grossular (Ca3Al2Si3O12) was studied in r²SCAN+U, at the ground state's structure, where its predicted position of the Eu(II) 5d state below the host CB edge equals 0.84 eV.